Simulation summary

1. LaCo$_{2}$As$_{2}$ [I4/mmm]: DFT-r2SCAN DOS at E$_{F}$ 0.50 per eV per atom
2. Na$_{4}$ScPa$_{3}$Se$_{8}$ [R$\bar{3}$m]: r2SCAN+rVV10 shortest Sc–Se bond length 2.77 Å, shortest Pa–Se bond length 2.90 Å, shortest Na–Se bond length 2.93 Å
3. LaRu2B6 [Immm]: DFT-r2SCAN principal EFG component V$_{zz}$ at the La site 7.35 ×10²¹ V/m², asymmetry parameter of the electric field gradient at La 0.85, absolute value of eQV_zz/h at the lanthanum nucleus 36.6 MHz, maximum lanthanum nuclear quadrupole resonance (NQR) frequency 7.24 MHz, principal EFG component V$_{zz}$ at the Ru site -3.88 ×10²¹ V/m², asymmetry parameter of the electric field gradient at Ru 0.89
4. FeW(PO4)2 [P21/m]: r2SCAN+U elastic stiffness constant C$_{46}$ 4.3 GPa
5. CsCdRuCl$_{6}$ [C2]: DFT-HSE06 calculated direct gap E$_{g}$^dir 2.09 eV
6. Ba$_{3}$CeV$_{2}$O$_{9}$ [C2]: DFT-HSE06 magnitude of the largest V magnetic moment within atomic spheres 0.75 Bohr magnetons
7. La$_{3}$Co$_{2}$Sn$_{4}$ [C2/m]: DFT-r2SCAN unsigned on-site spin magnetic moment (Co, w/ SOC) 1.71 Bohr magnetons
8. LiCdPdF6 [P42nm]: r2SCAN shifted to the HSE06 gap calculated absorption onset relative to the band gap 0.30 eV, direct absorption edge (α = 10 μm⁻¹) 4.59 eV, optical absorption coefficient for vertical transitions at a wavelength of 589 nm 0.00 per μm, photovoltaic efficiency limit of a 0.5 μm film from direct optical transitions 5.1 %